Simulation summary

At the RPBE level, Al on the Co site at the Σ11 (113)[1-10] symmetric tilt grain boundary in fluorite CoSi<sub>2</sub> (solute concentration at the boundary of 1 atom/0.94 nm²) (remark: not checked against measurements) shows a solute binding energy at the most stable site relative to a substitutional site in bulk CoSi<sub>2</sub>, negative if bound of -0.83 eV.